DFT results

Calculations on vacancy-mediated migration of Cu in AlNi (space group Pm-3m) (on Ni's site, paired with a vacancy of Ni) with PBEsol on r²SCAN geometries (remark: the same calculation in r2SCAN missed its lab check; an upper bound) yield a diffusion activation energy at constant vacancy concentration of 2.67 eV.

With r2SCAN, we obtain for vacancy-mediated migration of Au in HfN (space group Fm-3m) (on Hf's site, paired with a vacancy of Hf) (remark: this method missed its lab check) a diffusion activation energy at constant vacancy concentration of 3.20 eV.